Calculated properties

Formula	System	Method	Remark	Result
bare β-Si3N4(0001)	Si atom (in C8H19N2Si; bonded to H and 2 N, and to N of the surface) of reacted SiH2(NHtBu)2 (split into C8H19N2Si (on N and Si), H (on Si) and 2 × H (on N)), coverage 0.67 per nm²	r²SCAN+rVV10	the surface is metastable, as it has a lower form; other products may be lower	bond length Si-H 1.46 Å; shortest bond length Si-N 1.75 Å; longest bond length Si-N 1.84 Å; bond length Si-N (to the surface) 1.88 Å; height above the adsorbate-free surface's top heavy atom 1.1 Å
OH- and H-passivated Si(100)-2×1 (one of each per dimer, OH lining one side of the row and H the other)	surface Si atom (bonded to H and 2 Si, and to Ge of the adsorbate; 1.5 Å below the adsorbate-free surface's top heavy atom) beside reacted GeCl4 (split into Cl3Ge (on Si) and Cl (on Si)), surface coverage 0.85 nm⁻²	r²SCAN+rVV10	the surface is metastable, as it has a lower form; includes a rearrangement of the slab; other products may be lower	bond length Si-H 1.50 Å; shortest bond length Si-Si 2.34 Å; longest bond length Si-Si 2.35 Å; bond length Si-Ge (to the adsorbate) 2.40 Å